Ag2 Ge1 Ra1 S4 [I4̄2m] was studied in HSE06 hybrid DFT, where its calculated E_g equals 1.71 eV.
Tl3Cu2HgF9 [P-3m1] was studied in r2SCAN meta-GGA, where its nearest-neighbour bond length d(Cu–F) equals 2.00 Å, its nearest-neighbour bond length d(Hg–F) equals 2.30 Å and its nearest-neighbour bond length d(Tl–F) equals 2.93 Å.
Within r2SCAN meta-GGA, Au3 In1 Zr4 [P4/mmm] is found to have an In 5p electron count per atom (filled states) of 2.5 and an indium 5p band centre (filled states only, Fermi level at zero) of -2.61 eV.
Ag4 Ba3 Ge2 [C2/m] was studied in r2SCAN meta-GGA, where its ε″ (interband, 3 eV) equals 6.0 and its ε″ (interband, 5 eV) equals 4.8.
Co1 Cu1 Ga2 Rh4 [P4/mmm] was studied in r2SCAN meta-GGA, where its hyperbolic bandwidth equals 0.00 eV and its average interband contribution to Im(ε) in the 800–2500 nm range equals 30.
Bi2 Nb1 Rh2 Y1 [Pmn2₁] was studied in r2SCAN meta-GGA, where its stiffness coefficient c11 equals 188 GPa, its stiffness coefficient c12 equals 84.8 GPa, its stiffness coefficient c13 equals 80.5 GPa, its stiffness coefficient c22 equals 179 GPa, its stiffness coefficient c23 equals 79.5 GPa and its stiffness coefficient c33 equals 195 GPa.
C₁₃H₁₇NO₃S₃ [P1̄] was studied in r2SCAN + SOC, where its r²SCAN bandgap including SOC equals 2.61 eV.
Sc2PdO [C2/m] was studied in r2SCAN meta-GGA, where its mean Bader atomic volume of scandium equals 11.5 Å^3, its mean Bader atomic volume of palladium equals 30.4 Å^3 and its mean Bader atomic volume of oxygen equals 14.0 Å^3.
Ag1 Sr1 Zn1 [Imm2] was studied in r2SCAN meta-GGA, where its wavelength of the reflectance dip equals 650 nm and its reflectance at the dip equals 64 %.
Within r2SCAN meta-GGA, Ag1 Ga2 Y3 [P3̄m1] is found to have a nearest-neighbour bond length d(Y–Ga) of 3.04 Å and a nearest-neighbour bond length d(Y–Ag) of 3.06 Å.
Within r2SCAN meta-GGA, Ca1 Cu1 Ge1 Si2 Sr1 [Fmmm] is found to have an ε″ (interband, 0.5 eV) of 14, an ε″ (interband, 0.75 eV) of 15, an ε″ (interband, 1 eV) of 14, an ε″ (interband, 1.25 eV) of 9.6, an ε″ (interband, 1.5 eV) of 9.4 and an ε″ (interband, 2 eV) of 13.
In2SbTe [P4/mmm] was studied in r2SCAN+rVV10, where its calculated E_g equals 0.00 eV.
Ga1 Ir1 Zr4 [I422] was studied in r2SCAN meta-GGA, where its calculated band gap in the presence of spin-orbit coupling equals 0.00 eV.
ordered Ge₀.₀₆₂₅Si₀.₉₃₇₅ [P1̄] was studied in r2SCAN meta-GGA, where its Pugh's ratio B/G equals 1.40, its longitudinal wave velocity equals 8.58 km s⁻¹, its v_t equals 5.19 km s⁻¹, its mean acoustic wave velocity equals 5.74 km s⁻¹, its θ_D equals 626 K and its glass limit of κ_lat equals 1.4 W m⁻¹ K⁻¹.
B4 Ir5 Sr2 [Fmmm] was studied in r2SCAN meta-GGA, where its average interband contribution to Im(ε) in the 800–2500 nm range equals 16.
As2 Ni1 Tb2 [P6₃/mmc] was studied in r2SCAN meta-GGA, where its real part of the relative permittivity at 633 nm equals 8.0 and its imaginary relative permittivity (2nk) at 633 nm equals 10.